Calculated properties

When Ag3Cu3Sn2 [Pm] is calculated with GGA-PBEsol, the density of states within about 0.4 eV of the Fermi level is 0.243 states/eV per atom.

When a neutral vacancy on the oxygen sublattice (V_O) in rhombohedral InAuO2 [R-3m] (28-atom supercell) is calculated with GGA-PBEsol, the density of states within about 0.4 eV of the Fermi level is 0.025 states/eV per atom.